Calculations on C₁₈H₁₂Cl₂N₂O₄ [P1̄] with r²SCAN+rVV10 yield a ΔHf of -0.19 eV/atom. With r²SCAN, we obtain for FeNi₄Al [C2/m] a ΔHf of -0.23 eV/atom. Calculations on Ta [Pm3̄n] with r²SCAN yield a ΔHf of 0.02 eV/atom. With r²SCAN, we obtain for KLaF4 [Pnma] a ΔHf of -4.03 eV/atom.